Q: What does r2SCAN+rVV10 give for layered hexagonal AlN doped with 33.3 cat% Gd, held flat (unstressed, disorder represented by a single Al32Gd16N48 quasirandom cell) (remark: the same calculation in HSE06 missed its lab check; 4f levels left out)?
A: The theoretical band gap (counting any defect levels) is 1.6 eV.

Task: estimate the DFT-LDA result for wurtzite AlN with Zr on 6.25% of the cation sites and compensating vacancies on 2.08% of the cation sites ((0001) film at -1% biaxial strain, one quasi-random Al44Zr3N48 cell) (remark: the same calculation in HSE06 missed its lab check).
Answer: theoretical band gap (counting any defect levels) 2.4 eV

Task: estimate the r2SCAN+rVV10 result for the 180° domain wall on (31-40) in wurtzite ZnO (an IDB* with a kink every 3½ cells, whose step moves those kinks, at +1% biaxial strain across the polar axis) (remark: not checked against measurements; small changes of the gap are unreliable).
Answer: theoretical band gap (of a single domain, on the supercell's k-mesh) 1.2 eV, theoretical band gap (with the walls, on the supercell's k-mesh) 1.2 eV, valence band edge relative to a single domain's 0.03 eV and conduction band edge relative to a single domain's 0.02 eV

Q: What does HSE06 on r2SCAN+rVV10 geometries give for a parallel bilayer of boron phosphide on WS2 in AbA Ca stacking (stacking order: bottom → top, anions: uppercase, in-plane lattices: strained to match) (remark: not checked against measurements)?
A: The theoretical band gap is 1.3 eV.

Q: What does DFT-LDA give for a periodic (100) heterostructure of rutile-structured TiO2 and GeO2 (2 and 1 cation planes in turn, stress-free, space group Pnnm) (remark: not checked against measurements)?
A: The theoretical band gap is 1.6 eV.

Task: estimate the r2SCAN meta-GGA result for wurtzite AlN with Ca on 16.7% of the cation sites and Si on 16.7% of the cation sites (stress-free, one quasi-random Al32Ca8Si8N48 cell) (remark: the same calculation in HSE06 missed its lab check).
Answer: theoretical band gap (counting any defect levels) 2.9 eV

Task: estimate the DFT (PBEsol) result for wurtzite AlN with Mg on 16.7% of the cation sites and Ta on 8.33% of the cation sites ((0001) film at -3% biaxial strain, one quasi-random Al36Mg8Ta4N48 cell) (remark: the same calculation in HSE06 missed its lab check).
Answer: theoretical band gap (counting any defect levels) 1.7 eV

Q: What does DD-PBE0 on r2SCAN+rVV10 geometries give for a periodic (101) heterostructure of rutile-structured TiO2 and SiO2 ((m, n) = (2, 2) cation layers, stress σ = 0, space group P21/c) (remark: not checked against measurements)?
A: The theoretical band gap is 3.6 eV.

Q: What does r2SCAN+rVV10 give for TiO2:Al (rutile, 2 Al_Ti + 1 V_O in 16 f.u.) (pseudomorphic (110) film on IrO2, lowest-energy arrangement identified, monoclinic Cm) (remark: not checked against measurements; the rutile cell can't hold a distortion that may lower it; for one orientation of the dopants)?
A: The theoretical band gap is 2.5 eV.

Task: estimate the DFT (PBEsol) result for SnS-structured SnS in the monolayer limit (+4% zigzag strain, transverse lattice parameter fixed, optimized from a polar starting geometry) (remark: not checked against measurements; the polar form is unstable; another form is lower than the polar one).
Answer: theoretical band gap 1.1 eV

Q: What does HSE06 hybrid DFT give for P21/c monoclinic HfO2 doped with Si on 12.5% of cation sites, dopants filling adjacent cation planes in turn, planes normal to b of the polar phase (relaxed lattice, Hf28Si4O64 simulation cell) (remark: not checked against measurements; the monoclinic phase is strongly distorted)?
A: The theoretical band gap (counting any defect levels) is 5.7 eV.

Q: What does HSE06 on r2SCAN+rVV10 geometries give for a 4-layer stack of BN in Ab Ba Ab Ba stacking (stacking notation starts at the bottom, capitals mark anions) (remark: not checked against measurements)?
A: The theoretical band gap is 5.6 eV.